Computed values

Formula	Space group	System	Method	Remark	Result
ordered In0.75Al0.25As	P-43m	nickel substituting for aluminum (Ni_{Al}), an ordered alloy, with the pure elements as reservoirs	HSE06 hybrid DFT	a hybrid suits this metal reservoir poorly; not checked against measurements	formation energy with the Fermi level at midgap 1.71 eV; thermodynamically stable charge state at E_F = E_VBM + E_g/2 -1 e; E_form at the VBM (q = 0) 2.07 eV; E_form at the VBM (q = -1) 2.22 eV
orthorhombic Sb2Se3	Pnma	gallium substituting for antimony (Ga_{Sb}), on the 4c site with 5 Se neighbours at a mean 2.84 Å, with the pure elements as reservoirs	rev-vdW-DF2 with HSE06 band edges	not checked against measurements	formation energy with the Fermi level at midgap -0.09 eV; thermodynamically stable charge state at E_F = E_VBM + E_g/2 0.00 e
α-GeSe	Pnma	Zr on Ge's site, with the pure elements as reservoirs	r²SCAN+rVV10 with HSE06 band edges	not checked against measurements	formation energy with the Fermi level at midgap -1.52 eV; thermodynamically stable charge state at E_F = E_VBM + E_g/2 1 e
ordered Hf0.5Zr0.5O2	P-1	fluorine substituting for oxygen (F_{O}), an ordered alloy, on the 2i site with 1 Hf + 2 Zr + 1 O neighbours at a mean 2.20 Å, with the pure elements as reservoirs	HSE06 hybrid DFT	not checked against measurements	formation energy with the Fermi level at midgap -1.08 eV; thermodynamically stable charge state at E_F = E_VBM + E_g/2 1 e; E_form at the VBM (q = +1) -3.81 eV; E_form at the VBM (q = 0) 1.41 eV